GGA-PBEsol predicts that Ba4As2O (I4mm, tetragonal) has a B_0 of 40 GPa.

PET-OMat-S (machine-learned potential) predicts that Ni2CuAl (P4/mmm, tetragonal) has a B_0 of 169 GPa.